SiGe in Ama2, orthorhombic (uniaxial strain ∥ [010]: +1%) was studied in MACE-MPA-0 (machine-learned potential), where its E_strained − E_unstrained equals 0.568 meV per atom and its σ_uniaxial (tensile > 0) equals 0.846 GPa.
CdHg5S6 in Pm, monoclinic ((001) plane strained biaxially by -1.5%) was studied in DFT-PBE, where its E_strained − E_unstrained equals 3.318 meV per atom and its mean biaxial stress (tension positive) equals -1.329 GPa.
Within GFN1-xTB (tight binding), Ni4GeSi3 in Pm, monoclinic (uniaxial strain ∥ [100]: +1%) (remark: doubtful: it relaxed to a cell whose proportions differ from the given one's by over 8%) is found to have an E_strained − E_unstrained of 0.300 meV per atom and a σ_uniaxial (tensile > 0) of 0.736 GPa.
InGaTe2 in P-6m2, hexagonal ((0001) plane strained biaxially by +1.6%) was studied in PBEsol+D3, where its E_strained − E_unstrained equals 3.699 meV per atom and its mean biaxial stress (tension positive) equals 1.036 GPa.
CsKBr2 in P-3m1, trigonal (+1.5% biaxial (0001) strain at constant perpendicular cell length) was studied in DFT-PBEsol, where its E_strained − E_unstrained equals 1.407 meV per atom and its mean biaxial stress (tension positive) equals 0.401 GPa.
CdMgSn2O6 in R3, rhombohedral ((11-20) plane strained biaxially by +2.4%) was studied in r2SCAN+D3(BJ) (remark: doubtful: it includes the strain energy of another functional's geometry), where its E_strained − E_unstrained equals 24.01 meV per atom.
Mo4S5Te3 in Pm, monoclinic (ε = +3% along [010], all other strain components zero) was studied in PBE+D3(BJ), where its E_strained − E_unstrained equals 9.188 meV per atom and its σ_uniaxial (tensile > 0) equals 4.991 GPa.
CoCuAl3 in I4mm, tetragonal ((001) plane strained biaxially by -2%) was studied in DFT-PBE (remark: doubtful), where its E_strained − E_unstrained equals 4.269 meV per atom.
Within rev-vdW-DF2, HfPtS4 in P2/m, monoclinic ((100) plane strained biaxially by -3.6%) (remark: doubtful) is found to have an E_strained − E_unstrained of 25.89 meV per atom.
Within DFT-PBE, zincblende aluminum phosphide ((110) plane strained biaxially by -3%) is found to have an E_strained − E_unstrained of 20.70 meV per atom and a mean biaxial stress (tension positive) of -5.324 GPa.
Within PET-OMat-S (machine-learned potential), Ge3Si3N8 in R3, rhombohedral ((10-10) plane strained biaxially by -1.6%) is found to have an E_strained − E_unstrained of 7.561 meV per atom and a mean biaxial stress (tension positive) of -7.192 GPa.
GaBS2 in P-6m2, hexagonal (+2.4% biaxial (0001) strain at constant perpendicular cell length) was studied in DFT (LDA), where its E_strained − E_unstrained equals 12.15 meV per atom and its mean biaxial stress (tension positive) equals 5.059 GPa.
Within PET-MAD-S 1.6 (machine-learned potential), cubic cesium lead bromide in Pm-3m, cubic (+1.5% biaxial (001) strain at constant perpendicular cell length) is found to have an E_strained − E_unstrained of 2.990 meV per atom and a mean biaxial stress (tension positive) of 0.739 GPa.
Hf2Mo2C3 in R3m (+1% biaxial strain in the (11-20) plane) was studied in PET-MAD-S 1.6 (machine-learned potential), where its E_strained − E_unstrained equals 3.289 meV per atom and its mean biaxial stress (tension positive) equals 4.153 GPa.
rhombohedral BaTiO3 in R3m (-1.5% biaxial strain in the (0001) plane) was studied in MACE-MPA-0 (machine-learned potential), where its E_strained − E_unstrained equals 5.823 meV per atom and its mean biaxial stress (tension positive) equals -4.798 GPa.
GeScSbTe4 in I-4m2, tetragonal (uniaxial strain ∥ [001]: -0.75%) was studied in DFT (LDA), where its E_strained − E_unstrained equals 0.565 meV per atom and its σ_uniaxial (tensile > 0) equals -0.847 GPa.
HgZnS2 in Cm (-1.5% biaxial strain in the (010) plane) was studied in DFT-PBEsol, where its E_strained − E_unstrained equals 3.317 meV per atom and its mean biaxial stress (tension positive) equals -1.490 GPa.
Within DFT (LDA), Ge2As2Te5 in P-3m1 (+2.4% biaxial strain in the (0001) plane) is found to have an E_strained − E_unstrained of 8.661 meV per atom and a mean biaxial stress (tension positive) of 2.211 GPa.
cubic perovskite strontium stannate (uniaxial strain ∥ [001]: +1%) was studied in rigid-ion Morse (force field), where its E_strained − E_unstrained equals 1.000 meV per atom and its σ_uniaxial (tensile > 0) equals 2.345 GPa.
sigma-nickel pyrophosphate ((001) plane strained biaxially by +2%) was studied in PET-OMat-S (machine-learned potential) (remark: not the ground state), where its E_strained − E_unstrained equals 4.712 meV per atom and its mean biaxial stress (tension positive) equals 3.308 GPa.
SrNi2As2 in I4/mmm, tetragonal ((001) plane strained biaxially by -1.2%) was studied in MACE-MPA-0 (machine-learned potential), where its E_strained − E_unstrained equals 1.603 meV per atom and its mean biaxial stress (tension positive) equals -1.140 GPa.
gallium arsenide (+2% biaxial (110) strain at constant perpendicular cell length) was studied in PBE+D3, where its E_strained − E_unstrained equals 8.857 meV per atom and its mean biaxial stress (tension positive) equals 2.776 GPa.
Within DFT-PBE, rutile titanium dioxide in P42/mnm, tetragonal (uniaxial strain ∥ [001]: +2.4%) is found to have an E_strained − E_unstrained of 6.507 meV per atom and a σ_uniaxial (tensile > 0) of 8.162 GPa.
Within PET-MAD-S 1.6 (machine-learned potential), InGaN2 in R3m, rhombohedral ((0001) plane strained biaxially by -2.4%) is found to have an E_strained − E_unstrained of 16.83 meV per atom and a mean biaxial stress (tension positive) of -8.610 GPa.